r2SCAN+rVV10 gives the band of the rock of CH3 bonded to Si (the highest in wavenumber of 3 such; 3 modes per cell) at the reacting site after the step Si-H* + SiMe3(NMe2) → Si-SiMe3* + HNMe2 on (110) face of silicon with one hydrogen atom chemisorbed on each outermost atom (1.3 nm² cell) (remark: not checked against measurements; the product may have lower forms) a surface-normal component of the infrared intensity per cell of 83 km/mol. RPBE on r2SCAN geometries gives Cr migration by the vacancy mechanism in RuAl (Pm-3m) (on Al's site, paired with a vacancy of Al) (remark: not checked against measurements; activation energies built on it missed their lab check) a migration barrier in all three dimensions of 3.22 eV and an E_saddle,max (solute hops) − E_min (solute–vacancy pair) of 3.22 eV.